formula, case, method, remark, result
otherwise H-covered Si(110), "band of the bend of SiH bonded to three Si (4 modes per cell) at the reacting site before the step PH3(g) → PH2* + H* (at two bonded surface atoms (bare Si and bare Si)), 1.3 nm² cell", rev-vdW-DF2, -, mean harmonic wavenumber weighted by IR intensity 603 cm^-1
α-cristobalite SiO2(101) with 4.9 single silanols per nm², "band of the torsion of OH bonded to Si (mixed with the bend of OH bonded to two Hf; one mode per cell) at the reacting site after the step Hf-O-H* + HfCl4 → Hf-O-HfCl3* + HCl (earlier: HfCl4 binds at O-H and loses Cl as HCl, then H2O replaces the grafted group's Cl with OH, releasing HCl (three times)), 1.6 nm² cell", r2SCAN+rVV10, "such values missed their lab check in r2SCAN+rVV10; the product may have lower forms; less sure, as it couples to atoms that were held", harmonic frequency ω 501 cm^-1